Computed values

When a (100) slab of CdSnZn$_{2}$Te$_{4}$ [C2/m] (13.7 Å film) is calculated with optPBE-vdW, the work function is 4.7 eV.